Calculated properties

formula; case; functional; remark; Bader atomic charge q(Ir) in the electronic ground state [e]; QTAIM charge of Ir in the presence of the core hole, including the hole's charge [e]
Ir(111) with a quarter monolayer of O adsorbed at fcc hollows in a (2×2) pattern; "surface Ir atom (bonded to 9 Ir, and to O of the adsorbate; 1.2 Å below the adsorbate-free surface's top heavy atom) beside intact adsorbed acetylacetone (enol), adsorbate coverage of 0.98 per nm²"; r²SCAN on r²SCAN+rVV10 geometries; a bond of the surface opens; 0.19; 0.02